First-principles data

| formula | system | functional | remark | shift on doping of the fourth-lowest level into which the conduction band edge splits (majority spin) [eV] | spectral weight of the fourth-lowest level into which the conduction band edge splits (majority spin) [%] | shift on doping of the fifth-lowest level into which the conduction band edge splits (majority spin) [eV] | spectral weight of the fifth-lowest level into which the conduction band edge splits (majority spin) [%] |
|---|---|---|---|---|---|---|---|
| 2H-MoS2 (P63/mmc) with F on 6.25% of the S sites (2.3×10²¹ cm⁻³) | bulk layered crystal, periodic array of neutral dopants, at the undoped r2SCAN+rVV10 lattice, site symmetry m, no spin-orbit coupling | r²SCAN on r²SCAN+rVV10 geometries | not checked against measurements; another form is close in energy, and other methods may prefer it | 0.074 | 19 | 0.215 | 24 |